First-principles data

MgO [Fm-3m], Sc on Mg's site next to interstitial H, charge +1, spin 1/2, about C3v symmetry, nucleus: O with 1 H at 1.74 Å and 6 Mg at 2.09 to 2.19 Å, 1.74 Å from the atom with the most spin
functional: HSE
remark: this charge is never the stable one
principal ¹⁷O hyperfine value (smallest in size): -80.4 MHz
principal ¹⁷O hyperfine value (middle in size): -80.4 MHz
principal ¹⁷O hyperfine value (largest in size): -163 MHz
core-polarization part of the isotropic ¹⁷O hyperfine coupling: 22.0 MHz

rutile (TiO2), Ir_Ti, charge 0, spin 1/2, about C2h symmetry, nucleus: O with 3 Ti at 1.95 to 1.98 Å, 4.08 Å from the atom with the most spin, mean of 4 alike
functional: HSE
principal ¹⁷O hyperfine value (smallest in size): 0.02 MHz
principal ¹⁷O hyperfine value (middle in size): 0.05 MHz
principal ¹⁷O hyperfine value (largest in size): -1.26 MHz
core-polarization part of the isotropic ¹⁷O hyperfine coupling: 0.25 MHz

monoclinic HfO2 [P2_1/c], (N_O–Sr_Hf) defect complex, charge +2, spin 1/2, on the O site with 3 Hf at a mean 2.08 Å, about C1 symmetry, nucleus: O with 1 N at 1.38 Å and 3 Hf at 2.24 to 2.37 Å, 1.38 Å from the atom with the most spin
functional: HSE
principal ¹⁷O hyperfine value (smallest in size): 5.58 MHz
principal ¹⁷O hyperfine value (middle in size): 8.10 MHz
principal ¹⁷O hyperfine value (largest in size): -55.0 MHz
core-polarization part of the isotropic ¹⁷O hyperfine coupling: 14.5 MHz

beta-Ga2O3 [C2/m], (Al_Ga–Fe_Ga) defect complex, charge 0, spin 5/2, on the Ga site with 6 O at a mean 2.00 Å and the Ga site with 6 O at a mean 2.00 Å, about C1 symmetry, nucleus: O with 3 Ga at 1.86 to 2.08 Å and 1 Fe at 2.05 Å, 2.05 Å from the atom with the most spin
functional: HSE
principal ¹⁷O hyperfine value (smallest in size): -7.00 MHz
principal ¹⁷O hyperfine value (middle in size): -7.17 MHz
principal ¹⁷O hyperfine value (largest in size): -15.7 MHz
core-polarization part of the isotropic ¹⁷O hyperfine coupling: 2.29 MHz

baddeleyite (ZrO2), Ir_Zr, charge +3, spin 2, about C1 symmetry, nucleus: O with 1 Ir at 1.98 Å and 3 Zr at 2.21 to 2.46 Å, 1.98 Å from the atom with the most spin
functional: HSE
principal ¹⁷O hyperfine value (smallest in size): 1.88 MHz
principal ¹⁷O hyperfine value (middle in size): -3.40 MHz
principal ¹⁷O hyperfine value (largest in size): -9.50 MHz
core-polarization part of the isotropic ¹⁷O hyperfine coupling: 4.44 MHz

ZnO (zinc oxide), (Cu_Zn–Na_Zn) defect complex, charge -1, spin 1/2, about Cs symmetry, nucleus: O with 4 Zn at 1.97 to 1.99 Å, 4.92 Å from the atom with the most spin, mean of 2 alike
functional: HSE
principal ¹⁷O hyperfine value (smallest in size): -0.81 MHz
principal ¹⁷O hyperfine value (middle in size): -0.82 MHz
principal ¹⁷O hyperfine value (largest in size): -2.02 MHz
core-polarization part of the isotropic ¹⁷O hyperfine coupling: 0.24 MHz

α-Al2O3 [R-3c], (Ga_Al–N_O) defect complex, charge 0, spin 1/2, about C1 symmetry, nucleus: O with 4 Al at 1.87 to 2.03 Å, 2.69 Å from the atom with the most spin
functional: HSE
principal ¹⁷O hyperfine value (smallest in size): -7.23 MHz
principal ¹⁷O hyperfine value (middle in size): -7.24 MHz
principal ¹⁷O hyperfine value (largest in size): -28.7 MHz
core-polarization part of the isotropic ¹⁷O hyperfine coupling: 5.55 MHz

rutile SnO2, (N_O–Zn_Sn) defect complex, charge 0, spin 1/2, about C1 symmetry, nucleus: O with 3 Sn at 2.05 to 2.08 Å, 2.8 Å from the atom with the most spin
functional: HSE
principal ¹⁷O hyperfine value (smallest in size): -4.28 MHz
principal ¹⁷O hyperfine value (middle in size): -4.80 MHz
principal ¹⁷O hyperfine value (largest in size): -18.5 MHz
core-polarization part of the isotropic ¹⁷O hyperfine coupling: 3.48 MHz

cubic Y2O3, (Al_Y–Al_Y) defect complex, charge -1, spin 1/2, on the Y site with 6 O at a mean 2.28 Å and the Y site with 6 O at a mean 2.28 Å, about C1 symmetry, nucleus: O with 4 Y at 2.23 to 2.35 Å, 4.47 Å from the atom with the most spin
functional: HSE
principal ¹⁷O hyperfine value (smallest in size): -11.6 MHz
principal ¹⁷O hyperfine value (middle in size): -11.9 MHz
principal ¹⁷O hyperfine value (largest in size): -22.5 MHz
core-polarization part of the isotropic ¹⁷O hyperfine coupling: 2.29 MHz

rutile GeO2 [P42/mnm], Cr on Ge's site, charge -1, spin 3/2, about D2h symmetry, nucleus: O with 3 Ge at 1.86 to 1.92 Å, 3.46 Å from the atom with the most spin, mean of 4 alike
functional: HSE
principal ¹⁷O hyperfine value (smallest in size): -0.68 MHz
principal ¹⁷O hyperfine value (middle in size): -0.79 MHz
principal ¹⁷O hyperfine value (largest in size): -1.51 MHz
core-polarization part of the isotropic ¹⁷O hyperfine coupling: 0.06 MHz

ordered Hf0.5Zr0.5O2 [Pc], (Al_Zr–Si_Hf) defect complex, polar orthorhombic phase, Hf and Zr in alternate (001) planes, charge 0, spin 1/2, about C1 symmetry, nucleus: O with 2 Hf at 2.00 to 2.21 Å and 1 Zr at 2.14 Å, 2.87 Å from the atom with the most spin
functional: HSE
remark: a lower, rearranged state exists
principal ¹⁷O hyperfine value (smallest in size): -0.64 MHz
principal ¹⁷O hyperfine value (middle in size): -0.72 MHz
principal ¹⁷O hyperfine value (largest in size): -13.0 MHz
core-polarization part of the isotropic ¹⁷O hyperfine coupling: 3.25 MHz

hexagonal La2O3 [P-3m1], Ge on La's site next to Si on La's site, charge -1, spin 1/2, about C1 symmetry, nucleus: O with 3 La at 2.24 to 2.32 Å, 3.15 Å from the atom with the most spin
functional: HSE
remark: this charge is never the stable one
principal ¹⁷O hyperfine value (smallest in size): -10.2 MHz
principal ¹⁷O hyperfine value (middle in size): -10.3 MHz
principal ¹⁷O hyperfine value (largest in size): -16.9 MHz
core-polarization part of the isotropic ¹⁷O hyperfine coupling: 1.62 MHz

hafnon (HfSiO4), Mn_Hf, charge +1, spin 2, about Cs symmetry, nucleus: O with 1 Si at 1.65 Å, 1 Mn at 1.90 Å and 1 Hf at 2.38 Å, 1.9 Å from the atom with the most spin
functional: HSE
remark: the ground state is unsure
principal ¹⁷O hyperfine value (smallest in size): -0.01 MHz
principal ¹⁷O hyperfine value (middle in size): -2.13 MHz
principal ¹⁷O hyperfine value (largest in size): 6.96 MHz
core-polarization part of the isotropic ¹⁷O hyperfine coupling: -0.31 MHz

alpha-quartz SiO2 [P3221], Zr on Si's site next to interstitial Cu, charge 0, spin 1/2, about C1 symmetry, nucleus: O with 1 Si at 1.59 Å and 1 Zr at 1.94 Å, 4.05 Å from the atom with the most spin
functional: HSE
remark: this charge is never the stable one
principal ¹⁷O hyperfine value (smallest in size): -12.5 MHz
principal ¹⁷O hyperfine value (middle in size): -12.8 MHz
principal ¹⁷O hyperfine value (largest in size): -15.1 MHz
core-polarization part of the isotropic ¹⁷O hyperfine coupling: -0.10 MHz